DFT results

1. ordered Ta0.5Nb0.5Co3 in P4/mmm, #123: DFT-PBEsol heat of formation -0.24 eV/atom
2. MgAu3 intermetallic in Cmmm, #65: LAK (remark: doubtful: it includes the strain energy of another functional's geometry) heat of formation -0.28 eV/atom
3. ScBiO2Te in I4mm, #107: DFT-PBE heat of formation -1.76 eV/atom
4. ordered W0.2Mo0.8 in R-3m, #166: DFT-PBE heat of formation 0.39 eV/atom
5. tetragonal perovskite SrSnO3: DFT-PBE heat of formation -2.19 eV/atom
6. indium copper oxide (InCuO) in Aem2, #39: DFT-PBE heat of formation -0.45 eV/atom
7. ZrSiC2 in Cm, #8: DFT-PBE (remark: doubtful: it includes the strain energy of another functional's geometry) heat of formation -0.04 eV/atom
8. Sb2TiAlO6 in Pmm2, #25: DFT-r2SCAN (remark: doubtful: it includes the strain energy of another functional's geometry) heat of formation -2.19 eV/atom